Simulation summary

Task: estimate the PBEsol on r2SCAN geometries result for a recoiling N atom in Si3N4 (β-Si3N4 structure, on a threefold axis, bonded to 3 Si, 182-atom cell at 0 K, kicked along [-0.01 0.26 -0.26 -1], 64° from pointing at a bonded neighbour, on a line that passes 1.5 Å from the N atom 2.4 Å ahead, one trajectory after a recoil of 17.2 eV) (remark: not checked against measurements).
Answer: excess potential energy ΔE_pot over the pristine lattice at the trajectory's highest-energy snapshot 13.00 eV

Q: What does r2SCAN molecular dynamics give for a PKA on the Si sublattice of Si (Fd-3m) (bonded to 4 Si, 144-atom cell at 0 K, kicked along [-1 0.03 0.54], 40° from pointing at a bonded neighbour, on a line that passes 1.1 Å from the Si atom 3.7 Å ahead, one trajectory after a recoil of 24.8 eV)?
A: The excess potential energy over the defect-free crystal at t = 36.75 fs is 12.07 eV, the excess potential energy over the defect-free crystal at t = 55.16 fs is 14.18 eV and the excess potential energy over the defect-free crystal at t = 83.64 fs is 20.06 eV.